Computed values

| compound | space group | functional | phonon-limited resistivity at 300 K [μΩ cm] |
|---|---|---|---|
| Y2Au2In | P4/mbm | r2SCAN | 43.5 |